Simulation summary

Calculations on the Si-terminated C49-TiSi$_{2}$(021) slab (cell edges a < c < b) with adsorbed TiF$_{3}$ with rev-vdW-DF2 (remark: the surface itself rearranges) yield a shortest adsorbate-to-substrate Ti–Si bond distance of 2.53 Å, a minimum Ti-Ti bond length between adsorbate and surface of 3.07 Å, a shortest adsorbate-to-substrate F–Ti bond distance of 1.98 Å and a maximum Ti–F bond distance in the adsorbate of 2.00 Å.
With rev-vdW-DF2, we obtain for Ti(cyclo[CCHCHCHCHCH])(C6H6) adsorbed on Si-terminated TiSi(210) (axes b < c < a) a shortest adsorbate-to-substrate Ti–Si bond distance of 2.50 Å, a minimum Ti-Ti bond length between adsorbate and surface of 3.09 Å, a shortest adsorbate-to-substrate C–Ti bond distance of 2.29 Å, a shortest adsorbate-to-substrate C–Si bond distance of 2.01 Å, a maximum Ti–C bond distance in the adsorbate of 2.36 Å and a maximum C-C bond length within the adsorbate of 1.46 Å.